DFT results

| Compound | Space group | System | Method | Remark | Formation energy [eV] |
|---|---|---|---|---|---|
| Y6BS5 | C2/m, monoclinic | neutral S-site vacancy (site 1 of 3), 36-atom cell, μ_i = μ_i(pure element) | GGA-PBEsol | - | 4.4 |
| Rb2CdPb | Cmcm, orthorhombic | neutral Pb-site vacancy, 32-atom cell, μ_i = μ_i(pure element) | r²SCAN | doubtful | 1.8 |
| PtAu7 | Fm-3m, cubic | neutral Au-site vacancy (next to 12 Au), 32-atom simulation cell, Pt-rich chemical potentials | GGA-PBEsol | - | 0.6 |
| Cu2ZnGaTe4 | I-42m, tetragonal | neutral Cu-on-Zn antisite, 32-atom cell, μ_i = μ_i(pure element) | r2SCAN+SOC | doubtful: it includes the strain energy of another functional's geometry | 0.9 |
| Nb14PtSn | Cmmm, orthorhombic | neutral Sn-on-Nb antisite (site 5 of 6), 32-atom cell, μ_i = μ_i(pure element) | r2SCAN+SOC | doubtful: it includes the strain energy of another functional's geometry | -0.2 |
| SrRuIrO6 | P312, trigonal | neutral F interstitial, 27-atom cell, μ_i = μ_i(pure element) | r²SCAN | doubtful | -0.6 |
| Hg3Zn3S4Se2 | Cm | neutral Zn interstitial, 36-atom cell, from the pure elements | LDA | doubtful: it includes the strain energy of another functional's geometry | 1.4 |
| BaZnBiSb | C2/m, monoclinic | neutral Sb-on-Bi antisite, 32-atom cell, μ_i = μ_i(pure element) | r²SCAN | - | -0.1 |
| Ir2Rh9Co | P4/mmm, tetragonal | neutral B interstitial, 48-atom cell, μ_i = μ_i(pure element) | r²SCAN | not the ground state | 0.0 |
| YOs3B2 | P6/mmm, hexagonal | neutral Y-site vacancy, 36-atom cell, μ_i = μ_i(pure element) | r2SCAN+SOC | doubtful: it includes the strain energy of another functional's geometry | 4.5 |
| KVCl6 | F-43m, cubic | neutral vanadium-site vacancy, 32-atom cell, μ_i = μ_i(pure element) | GGA-PBEsol | - | 5.9 |
| GaAl7P8 | P3m1, trigonal | neutral Li interstitial, 48-atom cell, μ_i = μ_i(pure element) | WC | doubtful: it includes the strain energy of another functional's geometry | 0.5 |
| In4PAs2Sb | P1, triclinic | neutral Cu interstitial, 32-atom cell, μ_i = μ_i(pure element) | r²SCAN | doubtful | 1.6 |
| HfSn2Se6 | P-3m1, trigonal | neutral Se-on-Sn antisite, 36-atom cell, μ_i = μ_i(pure element) | rVV10 | - | 1.4 |
| KRuO3 | R-3, rhombohedral | neutral Ru-site vacancy, 70-atom cell, μ_i = μ_i(pure element) | r²SCAN | doubtful: the cells may differ in a second way, such as a distortion that only some of them made, so their differences needn't come from the stated change | 4.3 |
| Ca2InGa3Al4 | P-4m2, tetragonal | neutral Al-on-Ga antisite (4-fold site), 40-atom cell, μ_i = μ_i(pure element) | r²SCAN | - | 0.2 |
| SnGe | Cm, monoclinic | neutral Ge-site vacancy (next to 1 Ge and 3 Sn), 36-atom simulation cell, Sn-rich chemical potentials | SG4 | doubtful: it includes the strain energy of another functional's geometry | 1.6 |
| GaAlTeSe | P3m1, trigonal | neutral Li interstitial, 48-atom cell, μ_i = μ_i(pure element) | LDA | doubtful: it includes the strain energy of another functional's geometry | -0.4 |
| Tl2BiAsTe4 | P2/m | neutral Tl vacancy (site 2 of 2), 32-atom cell, from the pure elements | MACE-MPA-0 (machine-learned potential) | doubtful: the cell's symmetry or starting geometry may have kept it from a lower structure | 0.6 |
| PtBi2Se | R-3m, rhombohedral | neutral Se-site vacancy, 28-atom cell, μ_i = μ_i(pure element) | HSE | doubtful: it includes the strain energy of another functional's geometry | 0.6 |
| Mg5Pt4Zn4 | P-1, triclinic | neutral Pt-site vacancy, 26-atom cell, μ_i = μ_i(pure element) | r²SCAN | - | 1.9 |
| Sr2Pd4Ge3Si | P-4m2, tetragonal | neutral Sr-site vacancy, 30-atom cell, μ_i = μ_i(pure element) | HSE | doubtful: it includes the strain energy of another functional's geometry | 3.7 |
| In5As2Sb3 | C2/m, monoclinic | neutral Sb-site vacancy (site 1 of 2), 30-atom cell, μ_i = μ_i(pure element) | MACE-MPA-0 (machine-learned potential) | - | 0.0 |
| Ba2Mg4Sn3Sb | P-4m2, tetragonal | neutral Sb-site vacancy, 40-atom cell, μ_i = μ_i(pure element) | SevenNet-l3i5 (machine-learned potential) | - | 0.9 |